Calculated properties

According to r²SCAN ΔSCF, a complex of Ga substituting for Mg and Sc substituting for Mg in B1 magnesium oxide (charge 0, atom: Sc with 6 O at 2.11 to 2.27 Å, part of the defect) (remark: such values missed their lab check, which had only other elements) has a Sc 2p initial-state CLS vs. Sc_Mg (q = +1) of -0.69 eV.